Calculated properties

compound  functional  valence-band separation Ev1 − Ev2 [eV]
antipolar orthorhombic ZrO2  r2SCAN meta-GGA  0.00